First-principles data

Cd3BeTe4 (space group P-43m), Te antisite on the Cd site (TeCd), in the growth that favours it most; r²SCAN+rVV10 with HSE06 band edges (remark: further charges may be stable); ΔHf (EF = E_VBM + Eg/2): 1.42 eV
Na2HgO2 (space group I4/mmm), F on O's site, in the growth that favours it most; r²SCAN with HSE06 band edges; ΔHf (EF = E_VBM + Eg/2): 1.53 eV